Calculated properties

PBEsol on r²SCAN geometries predicts that amorphous Hf41Si11N48 with one hafnium atom removed (averaged over the different sites) (remark: not checked against measurements; a learned potential made the glass; sites were chosen for an easy hop of the host's atom) has a barrier for a neighbouring Hf atom to hop in of 1.77 eV.